Si dangling bond bonded to two Si atoms and one O atom near the SiO2/strained Si0.75Ge0.25(001) interface, Si0.75Ge0.25 at the in-plane lattice constant of Si, 0.7 Å into the Si0.75Ge0.25 from interface 2, total charge 0, reaction: Si• + H2 → Si-H + H by HSE06 hybrid DFT (remark: one path at one site in one model; the released atom ends up bonded, not free; this method missed its lab check) => energy of the initial state with respect to the neutral dangling bond plus free H2 0.59 eV, saddle-point energy relative to the neutral dangling bond and H2 at infinite separation 1.06 eV, relative energy of the final state (zero: separated neutral dangling bond and H2 gas molecule) 0.58 eV, total-energy change from separated reactants to separated products 1.20 eV
Ga DB backed by three N atoms near the interface of SiO2 with the polar faces of Al0.25Ga0.75N, 0.6 Å into the Al0.25Ga0.75N from interface 1, the metal face, (0001), of Al0.25Ga0.75N against SiO2, total charge 0, reaction: Ga• + H2 → Ga-H + H by RPBE (remark: one path at one site in one model; the H2 is bound to the site; the released atom ends up bonded, not free; not checked against measurements) => energy of the initial state with respect to the neutral dangling bond plus free H2 0.11 eV, saddle-point energy relative to the neutral dangling bond and H2 at infinite separation 1.41 eV, relative energy of the final state (zero: separated neutral dangling bond and H2 gas molecule) 0.35 eV, total-energy change from separated reactants to separated products 1.53 eV